First-principles data

Q: What does HSE06 hybrid DFT give for rhombohedral Al4C3 (R-3m) (+1% biaxial strain parallel to (10-10))?
A: The calculated smallest direct gap is 2.900 eV.

Task: estimate the r2SCAN meta-GGA result for ordered Hf0.5Zr0.5O2 (Cmmm) (remark: without LO-TO splitting).
Answer: highest zone-center phonon 796 cm⁻¹